DFT results

Q: What does r2SCAN meta-GGA give for Y4Zr3O12 (space group #2) (600 K)?
A: The frequency below which heat is carried (50%) is 66 cm-1 and the frequency below which heat is carried (90%) is 197 cm-1.

Q: What does r2SCAN+rVV10 give for samarium oxybromide (space group #129) (300 K)?
A: The frequency below which heat is carried (50%) is 68 cm-1 and the frequency below which heat is carried (90%) is 406 cm-1.

Task: estimate the r2SCAN+U result for MnSbO4 (space group #65) (300 K).
Answer: frequency below which heat is carried (50%) 114 cm-1 and frequency below which heat is carried (90%) 278 cm-1

Task: estimate the r2SCAN meta-GGA result for Zn3SeS2 (space group #9) (300 K).
Answer: frequency below which heat is carried (50%) 44 cm-1 and frequency below which heat is carried (90%) 78 cm-1

Task: estimate the r2SCAN meta-GGA result for potassium neodymium tungstate (space group #12) (300 K).
Answer: frequency below which heat is carried (50%) 48 cm-1 and frequency below which heat is carried (90%) 148 cm-1

Task: estimate the r2SCAN meta-GGA result for Cs2LiAsO4 (space group #36) (300 K).
Answer: frequency below which heat is carried (50%) 32 cm-1 and frequency below which heat is carried (90%) 119 cm-1

Q: What does r2SCAN+rVV10 give for Ba2Zn2P3 (space group #12) (300 K)?
A: The frequency below which heat is carried (50%) is 39 cm-1 and the frequency below which heat is carried (90%) is 130 cm-1.

Task: estimate the r2SCAN+U result for FeGeO3 clinopyroxene (space group C2/c) (at 300 K).
Answer: frequency below which heat is carried (50%) 64 cm-1 and frequency below which heat is carried (90%) 184 cm-1

Q: What does r2SCAN+U give for Ni2FeTaO6 (space group R3) (at 300 K)?
A: The frequency below which heat is carried (50%) is 65 cm-1 and the frequency below which heat is carried (90%) is 167 cm-1.

Task: estimate the r2SCAN meta-GGA result for zinc tantalate (space group #136) (300 K).
Answer: frequency below which heat is carried (50%) 68 cm-1 and frequency below which heat is carried (90%) 272 cm-1

Q: What does r2SCAN meta-GGA give for Cu3B7O13Br (space group #219) (300 K)?
A: The frequency below which heat is carried (50%) is 96 cm-1 and the frequency below which heat is carried (90%) is 681 cm-1.

Q: What does r2SCAN meta-GGA give for La2HfO5 (space group #62) (300 K)?
A: The frequency below which heat is carried (50%) is 46 cm-1 and the frequency below which heat is carried (90%) is 135 cm-1.

Task: estimate the r2SCAN meta-GGA result for MgTiIrAl (space group #216) (300 K).
Answer: frequency below which heat is carried (50%) 73 cm-1 and frequency below which heat is carried (90%) 208 cm-1

Q: What does r2SCAN+U give for Ni2InSbO6 (space group #146) (600 K)?
A: The frequency below which heat is carried (50%) is 67 cm-1 and the frequency below which heat is carried (90%) is 135 cm-1.

Q: What does r2SCAN+rVV10 give for Sr4CaS5 (space group I4/mmm) (at 300 K)?
A: The frequency below which heat is carried (50%) is 62 cm-1 and the frequency below which heat is carried (90%) is 132 cm-1.

Task: estimate the r2SCAN+rVV10 result for MgInGaSe4 (space group #82) (300 K).
Answer: frequency below which heat is carried (50%) 33 cm-1 and frequency below which heat is carried (90%) 64 cm-1